First-principles data

1. Zr2NbRh (P4/mmm), on the lattice of Zr2NbAu: r²SCAN density of states within about 0.2 eV of the Fermi level 1.098 states/eV per atom, mean Fermi velocity 3.556 10⁵ m/s, Drude plasma energy (mean over directions) 4.853 eV, Drude plasma energy (in the basal plane) 5.118 eV, Drude plasma energy (along c) 4.274 eV, resistivity times mean free path, ρλ (mean over directions) 9.120 10⁻¹⁶ Ω m²
2. ordered LiSe0.75S0.25 (P3m1), +1.8% shear strain between [0001] and [11-20]: PBEsol energy relative to the unstrained cell 0.185 meV/atom, shear stress 0.184 GPa
3. Cd2ScZn (F-43m): r²SCAN (remark: doubtful: two programs disagree under PBEsol) resistivity at 300 K 14.5 μΩ cm
4. HfCuGa (P-6m2): PBEsol elastic constant C33 191.2 GPa, elastic constant C44 103.8 GPa, Drude plasma energy (mean over directions) 2.912 eV, Drude plasma energy (in the basal plane) 3.227 eV, Drude plasma energy (along c) 2.148 eV, resistivity times mean free path, ρλ (mean over directions) 29.87 10⁻¹⁶ Ω m²
5. InAl2P2Sb (I-4m2): BEEF-vdW hole mass (harmonic mean over directions) 0.210 m_e, shear modulus (Hill average) 35.16 GPa, Young's modulus (Hill average) 88.53 GPa, elastic constant C11 115.6 GPa, elastic constant C12 23.13 GPa
6. NaInSe2 (I-42d), on the lattice of NaGaSe2: PBEsol theoretical smallest direct gap 1.505 eV
7. AlB2P2As (Imm2), at 2.5 GPa: PBEsol (remark: doubtful: the gap is so narrow that the bands may be crossed or inverted) theoretical smallest direct gap 0.159 eV
8. Pt2AgZn (Pmmm): PET-OMAD-S (machine-learned potential) bulk modulus 180 GPa